Computed values

N_O accompanied by added H near the interface of an a-SiO2 layer on a-InGaZnO4 (model #2), depth in a-SiO2 = 1.8 Å, relative to interface 1 by HSE06 (remark: one site in one model; the passivant doesn't stay bonded at the defect; this method missed its lab check) => isotropic N-14 hyperfine coupling of the atom with the most spin (charge state +3) 35.8 MHz